DFT results

compound & symmetry & case & method & result \\
\hline
LiFeF$_4$ & Cmmm, #65 & +1.6% axial strain in the [100] direction & r2SCAN+rVV10 & net magnetic moment 0.0 μB/atom \\
Zn$_4$S$_3$Se & P$\bar{4}$m2, #115 & - & Stillinger-Weber (force field) & volume 21 Å³/atom \\
MgAu$_2$GeO$_4$ & I$\bar{4}$, #82 & - & optB88-vdW & theoretical band gap 0.0 eV \\
NiPd$_3$Si$_8$ & Pm$\bar{3}$m, #221 & - & MS-B86bl & volume 15 Å³/atom \\